DFT results

| Crystal | Space group | Case | Method | Remark | Electronic density of states near the Fermi level (within about 0.2 eV) [states/eV per atom] |
|---|---|---|---|---|---|
| Y4AgAl3 | P4/mmm, no. 123 | (110) surface plane, 5.0 Å film | r²SCAN+SOC | - | 0.892 |
| WRh4Pt4 | I4/mmm | (001) surface, 3.9 Å film | DFT (PBEsol) | doubtful | 1.036 |